crystal; system; method; remark; minimum O–Al bond length [Å]; longest O–Al bond length [Å]; d(O–Hf_ads) [Å]
a-Al2O3 (7.2 F/nm²); "surface O atom (bonded to 2 Al, and to Hf of the adsorbate; 1.7 Å below the adsorbate-free surface's top heavy atom) beside reacted HfCl4 (split into Cl3Hf (on F and O) and Cl (on Al)), surface concentration Γ = 0.90 nm⁻²"; r²SCAN+rVV10; "one small patch, and a learned potential made the glass; the surface is metastable, as it has a lower form; other products may be lower"; 1.76; 1.84; 2.24